compound & space group & theory & result \\
\hline
La3MgO & Cmmm, orthorhombic & r2SCAN+rVV10 & plasma frequency 2.90 eV; rms electron group velocity at EF 3.36 ×10⁵ m/s; ρλ 20.7 ×10⁻¹⁶ Ω m²; lowest plasma frequency ωp 2.56 eV; max. plasma freq. 3.13 eV; ρλ along the most favorable axis 18.6 ×10⁻¹⁶ Ω m² \\
Mg4Pt2GeSi & P-6m2, hexagonal & r2SCAN & Si 3p orbital occupancy per atom 3.6; silicon 3p band centre (filled states only, Fermi level at zero) -4.08 eV \\
BaLa2Te3 & Immm, orthorhombic & r2SCAN+rVV10 & main component Vzz of the EFG tensor at Ba -3.97 ×10²¹ V/m²; electric field gradient asymmetry η at the barium nucleus 0.43; Ba NQCC (absolute value) 22.6 MHz; Ba NQR frequency ν_NQR (highest line) 11.7 MHz; main component Vzz of the EFG tensor at La 3.28 ×10²¹ V/m²; electric field gradient asymmetry η at the lanthanum nucleus 0.03 \\
ThNBr & P4/nmm & r2SCAN+rVV10 & bulk-to-shear modulus ratio 1.50; longitudinal wave speed cL 3.65 km/s; shear wave velocity 2.17 km/s; average speed of sound 2.40 km/s; θD 258 K; amorphous limit of the lattice thermal conductivity 0.58 W/(m K) \\
PtVTe2 & P2_1/c, monoclinic & r2SCAN+rVV10 & Pt 5d orbital occupancy per atom 9.0; platinum 5d band centre (filled states only, Fermi level at zero) -3.94 eV; V 3d orbital occupancy per atom 3.9; vanadium 3d band centre (filled states only, Fermi level at zero) -1.81 eV; Te 5s orbital occupancy per atom 1.9; tellurium 5s band centre (filled states only, Fermi level at zero) -11.66 eV \\
KNa2TlCl4 & P2/m, monoclinic & r2SCAN+rVV10 shifted to the HSE06 gap & direct-transition absorption onset at α = 1 × 10⁴ cm⁻¹ 4.86 eV; theoretical absorption threshold measured from the band-gap energy 0.36 eV; direct-transition absorption onset at α = 10 × 10⁴ cm⁻¹ 5.22 eV; direct contribution to the absorption coefficient at 589 nm 0.00 per μm; η_max of an ideal 0.5 μm thick solar cell (direct transitions only) 0.0 % \\
Cs2K3TlBr6 & C2/m, monoclinic & r2SCAN+rVV10 & Tl 6p orbital occupancy per atom 0.8; Br 4p orbital occupancy per atom 5.7; Br 4p-band center vs. VBM (occupied states) -0.97 eV \\
RbKNaBP2 & C2/m & r2SCAN+rVV10 shifted to the HSE06 gap & refractive index n along [010] at λ = 589 nm 2.04; refractive index along c* at a wavelength of 589 nm 2.44; refractive index na at 589 nm 2.69 \\
KLaPuCl6 & P-31c, trigonal & r2SCAN+rVV10 & absolute value of the spin moment μS at the Pu site (SOC included) 5.15 μB; total spin moment M_spin with spin–orbit coupling (SOC) 5.85 μB per formula unit \\
AuRuF6 & R-3, rhombohedral & r2SCAN & Au magnetic moment 0.23 μB; Ru magnetic moment 1.50 μB; F magnetic moment 0.11 μB \\
Ni2SbAs & Pbcm, orthorhombic & r2SCAN & spectral reflectance R(λ) at 450 nm 37 %; spectral reflectance R(λ) at 550 nm 58 %; spectral reflectance R(λ) at 633 nm 65 %; spectral reflectance R(λ) at 650 nm 67 % \\
lithiomarsturite (LiCa2Mn2Si5O14(OH)) & - & HSE06 & theoretical electronic band gap 4.81 eV \\